Computed values

r2SCAN gives TbNi2Sb2 (P4/nmm) an enthalpy of formation of -0.62 eV/atom.